First-principles data

At the GGA-PBE level, trigonal ordered In0.5Ga0.5Sb (P3m1) shows a lowest optical phonon at the zone centre (negative if imaginary) of 59.58 cm⁻¹.
At the SevenNet-l3i5 (machine-learned potential) level, monoclinic Al7P4As2Sb (Cm) shows an energy of formation of -0.51 eV/atom.
At the HSE level, HgSnCO (R3m) shows a computed smallest direct gap of 0.314 eV.
According to rSCAN, Sn4HfGe3 (P3m1) (remark: doubtful: it includes the strain energy of another functional's geometry) has an energy of formation of 0.23 eV/atom.
According to GGA-PBE, orthorhombic Fe3PdB2 (Fmm2) has a density of states within about 0.2 eV of the Fermi level of 0.503 states/eV per atom, a spin polarisation near the Fermi level of -20.34 % and a largest spin moment on one atom of 2.358 μB.
At the rev-vdW-DF2 level, orthorhombic ordered W0.25Mo0.75Te2 (Imm2) (applied [001]–[010] shear of +4.5%) (remark: doubtful) shows a mean electron mass of 0.48 m_e.
At the PBEsol0 level, Ge4SSeTe2 (C2/m) shows a computed band gap of 0.83 eV.
At the HSE06@PBE level, trigonal Ga5AlP6 (P3m1) ((0001) in-plane biaxial strain of -0.5%) shows a computed band gap of 2.12 eV.
According to optB86b-vdW, MnFeAl2 (P4/mmm) (-1% uniaxial strain along [100]) has a density of states within about 0.2 eV of the Fermi level of 0.799 states/eV per atom, a mean Fermi velocity of 2.677 10⁵ m/s, a spin polarisation near the Fermi level of -55.23 % and a largest spin moment on one atom of 2.123 μB.
At the GGA-PBEsol level, rhombohedral KLaTe2 (R-3m) (-2% uniaxial strain parallel to [1-100]) shows a static permittivity of 13.1.
At the PET-OMat-S (machine-learned potential) level, hexagonal InScAsI (P-6m2) (remark: doubtful: it includes the strain energy of another functional's geometry) shows an energy of formation of -0.60 eV/atom.
At the GGA-PBEsol level, trigonal Ge2InSbTe5 (P3m1) shows a density of states within about 0.4 eV of the Fermi level of 0.331 states/eV per atom.
In experiments on CuInTe2 (I-42d), the formation enthalpy is -107.1 kJ/mol. At the PET-MAD-S 1.6 (machine-learned potential) level, rhombohedral CuInTe2 (R3m) shows an energy of formation of -0.33 eV/atom.
According to PBE+D3(BJ), orthorhombic ordered W0.75Mo0.25Se2 (Pmm2) ([010] axis strained by +3.6%, remaining dimensions unchanged) (remark: doubtful) has a mean electron mass of 0.75 m_e.
At the rev-vdW-DF2 level, In4AlPAs4 (Cm) (-3% biaxial strain in the (010) plane, other dimensions held) shows a computed smallest direct gap of 0.395 eV.
At the HSE level, tetragonal Li2FeCoO4 (I-4m2) shows a net moment of 0.62 μB/atom.